Crystal	Space group	System	Functional	Remark	Surface energy [J/m²]	experiment
BeZnSTe	R3m, no. 160	(11$\bar{2}$0) surface plane, film thickness 3.9 Å	PET-OMat-S+D3(BJ) (machine-learned potential)	-	0.21	-
hcp hafnium metal	-	(10$\bar{1}$0) surface plane, film thickness 10.9 Å	revPBE	doubtful: it includes the strain energy of another functional's geometry	1.79	-
Fe$_2$CoCu	Pmmm, no. 47	(110) surface plane, film thickness 4.2 Å	GGA-PBEsol	doubtful: it includes the strain energy of another functional's geometry	2.56	-
hexagonal yttrium sesquioxide	P$\bar{3}$m1, no. 164	(11$\bar{2}$0) surface plane, film thickness 5.5 Å	r2SCAN+D3(BJ)-ATM	-	1.85	Y2O3 (cubic, Ia-3): mean surface energy = 1.66 J/m² (surface enthalpy)
Ga5PAs4	R3m	(11-20) surface, 7.9 Å film	optB88-vdW	doubtful: it includes the strain energy of another functional's geometry	0.72	-
CaGeSi	R3m	(11-20) surface, 7.8 Å film	PET-OMat-S (machine-learned potential)	-	0.88	-
wurtzite zinc monoxide	-	(10$\bar{1}$0) surface plane, film thickness 5.7 Å	PW91	-	1.00	-
Li2Sn5	P4/mbm	(100) surface, 5.1 Å film	RPBE	doubtful: it includes the strain energy of another functional's geometry	0.33	-
CdAs$_2$O$_6$ (cadmium metaarsenate)	P$\bar{3}$1m, no. 162	(11$\bar{2}$0) surface plane, film thickness 9.8 Å	GGA-PBE	doubtful: it includes the strain energy of another functional's geometry	0.95	-
AlH$_3$ (aluminum trihydride)	R$\bar{3}$c, no. 167	(11$\bar{2}$0) surface plane, film thickness 6.6 Å	r2SCAN meta-GGA	doubtful: it includes the strain energy of another functional's geometry	0.72	-
CoCuSn$_2$	P$\bar{3}$m1, no. 164	(10$\bar{1}$0) surface plane, film thickness 6.9 Å	RPBE	doubtful: it includes the strain energy of another functional's geometry	1.07	-
TaN	P63/mmc	(10-10) surface, 5.1 Å film	AM05	doubtful: it includes the strain energy of another functional's geometry	2.50	-